Calculated properties

MgZn4S3O2 (Imm2, #44) was studied in LDA (remark: doubtful: it includes the strain energy of another functional's geometry), where its alloy formation enthalpy from the Imm2 parent compounds MgZn4O5 and MgZn4S5 equals 58.27 meV per atom.